DFT results

1. V5CoSi2 (P-4m2): MACE-MPA-0 (machine-learned potential) formation energy -0.47 eV/atom
2. Y2Co6Al3B (P-6m2), -1% uniaxial strain along [0001]: HSE06 hybrid DFT (remark: doubtful) spin polarisation near the Fermi level 47.65 %, energy relative to the unstrained cell 0.747 meV/atom, uniaxial stress, positive in tension -1.643 GPa
3. Y2CI2 (P-3m1): SevenNet-l3i5+D3(BJ) (machine-learned potential) bulk modulus 40 GPa
4. samarium oxychloride (R-3m): DFT (PBEsol) density 5.418 g/cm³, mean distance to the nearest neighbour 2.462 Å, lattice constant a 3.877 Å, lattice constant c 28.51 Å, mean distance from the Cl site to its 10 nearest neighbours 3.359 Å
5. BaCuSO6 (P312): r2SCAN meta-GGA density of states within about 0.2 eV of the Fermi level 0.423 states/eV per atom, spin polarisation near the Fermi level 99.82 %, largest spin moment on one atom 0.453 μB
6. strontium peroxide (C2/c): r2SCAN meta-GGA (remark: doubtful: the differences between the cells may be largely numerical noise or rounding) electron effective mass 1.04 m_e
7. Bi6Se4S2Te3 (Cm): HSE06+D3 lattice constant a 7.262 Å, lattice constant b 12.58 Å, lattice constant c 10.27 Å, density 7.344 g/cm³, mean distance to the nearest neighbour 2.880 Å, β of the conventional cell 103.6 °
8. YCo2Zn (Pmma): PBEsol+SOC magnetic moment 0.62 μB/atom